First-principles data

| crystal | space group | case | theory | remark | result |
|---|---|---|---|---|---|
| cubic PdAlSb | F-43m | fixed NiAlSb cell | r2SCAN | - | average DOS within approximately ±0.2 eV of the Fermi level 0.223 states/eV per atom; Fermi-surface average of vF 7.814 10⁵ m/s |
| rhombohedral V4Mo | R-3m | 16 GPa | r2SCAN | - | average DOS within approximately ±0.2 eV of the Fermi level 1.238 states/eV per atom |
| tetragonal MoRh2Al | P4/mmm | - | HSE06 | - | average DOS within approximately ±0.2 eV of the Fermi level 0.230 states/eV per atom; Fermi-surface average of vF 7.993 10⁵ m/s; isotropic shear modulus μ (Hill approximation) 156.9 GPa; VRH Young's modulus 392.4 GPa; elastic constant C11 519.0 GPa; elastic constant C12 103.0 GPa |
| tetragonal YCo2Ge2 | I4/mmm | - | AM05 | - | average DOS within approximately ±0.2 eV of the Fermi level 0.662 states/eV per atom |
| tetragonal GeSiCSn | P-4m2 | - | BEEF-vdW | - | average DOS within approximately ±0.2 eV of the Fermi level 0.217 states/eV per atom |
| α-Sr2VO4 | I4/mmm | ε_biax = +2.4% in the (100) plane | PBEsol+SOC | - | average DOS within approximately ±0.2 eV of the Fermi level 0.320 states/eV per atom; max. atomic spin moment ms 0.759 Bohr magnetons; max. abs. orbital moment on a single atom 0.022 Bohr magnetons |
| tetragonal Y2AuO2 | I4/mmm | - | r2SCAN | - | average DOS within approximately ±0.2 eV of the Fermi level 0.174 states/eV per atom |
| rhombohedral HfZrSiP | R3m | fixed HfZrAsP cell | r2SCAN | - | average DOS within approximately ±0.2 eV of the Fermi level 0.650 states/eV per atom; Fermi-surface average of vF 3.034 10⁵ m/s; directionally averaged bare plasma frequency 3.050 eV; intraband plasma frequency ωp (E ∥ ab) 3.216 eV; intraband plasma energy for polarisation parallel to the c axis 2.689 eV; ρ0λ averaged over transport directions 16.86 10⁻¹⁶ Ω m² |
| inverse Heusler Co2NiGa | - | - | r2SCAN+rVV10 | - | average DOS within approximately ±0.2 eV of the Fermi level 1.134 states/eV per atom; Fermi-surface average of vF 2.762 10⁵ m/s; spin polarisation near the Fermi level -71.26 %; max. atomic spin moment ms 2.048 Bohr magnetons |
| monoclinic AgSb3O6 | P2/m | fixed AgBi3O6 cell | r2SCAN | - | average DOS within approximately ±0.2 eV of the Fermi level 0.334 states/eV per atom |
| OsSi2 | Fm-3m | on the lattice of FeSi2 | HSE06 | - | average DOS within approximately ±0.2 eV of the Fermi level 0.470 states/eV per atom; Fermi-surface average of vF 8.356 10⁵ m/s |
| orthorhombic MoPd3 | Pmm2 | - | mBEEF | - | average DOS within approximately ±0.2 eV of the Fermi level 1.079 states/eV per atom; Fermi-surface average of vF 3.161 10⁵ m/s |
| orthorhombic Ti2TaSi3 | Pmmm | - | HSE12s | - | average DOS within approximately ±0.2 eV of the Fermi level 0.461 states/eV per atom |
| tetragonal TaMo5Ir2 | P-4m2 | - | HSE06 | - | average DOS within approximately ±0.2 eV of the Fermi level 0.767 states/eV per atom |
| Fe2CoPd | Cmmm | - | PBEsol | - | average DOS within approximately ±0.2 eV of the Fermi level 0.809 states/eV per atom; Fermi-surface average of vF 3.164 10⁵ m/s; spin polarisation near the Fermi level -62.92 %; isotropic shear modulus μ (Hill approximation) 81.99 GPa; VRH Young's modulus 217.0 GPa; max. atomic spin moment ms 2.726 Bohr magnetons |
| V6RhSi | Pm-3 | - | LDA | - | average DOS within approximately ±0.2 eV of the Fermi level 1.219 states/eV per atom |
| HfCrPt4 | Pmmm | on the lattice of HfMoPt4 | r2SCAN | - | average DOS within approximately ±0.2 eV of the Fermi level 0.723 states/eV per atom; spin polarisation near the Fermi level 39.54 %; max. atomic spin moment ms 3.127 Bohr magnetons |
| BaAgIn6 | P4/mmm | - | HSE06 | doubtful: the k-mesh, or the interpolation on it, may be too coarse | average DOS within approximately ±0.2 eV of the Fermi level 0.312 states/eV per atom |
| tetragonal MgCdCu | P4/nmm | fixed MgAgCu cell | HISS+SOC | - | average DOS within approximately ±0.2 eV of the Fermi level 0.181 states/eV per atom |
| orthorhombic TaPt | Amm2 | fixed MoPt cell | r2SCAN | - | average DOS within approximately ±0.2 eV of the Fermi level 0.877 states/eV per atom |
| tetragonal ordered Ru2Ge0.5Si0.5 | P4/mmm | fixed Pt4GeSi cell | LDA | - | average DOS within approximately ±0.2 eV of the Fermi level 1.413 states/eV per atom |
| orthorhombic WMo2C3 | Amm2 | - | r2SCAN+rVV10 | - | average DOS within approximately ±0.2 eV of the Fermi level 0.177 states/eV per atom |
| cubic CuSn2 | Fm-3m | - | WC | doubtful | average DOS within approximately ±0.2 eV of the Fermi level 0.507 states/eV per atom; Fermi-surface average of vF 10.70 10⁵ m/s |
| trigonal Hf6CNO | P312 | [1-100] axis strained by -4.5%, remaining dimensions unchanged | vdW-DF-cx | - | average DOS within approximately ±0.2 eV of the Fermi level 0.671 states/eV per atom |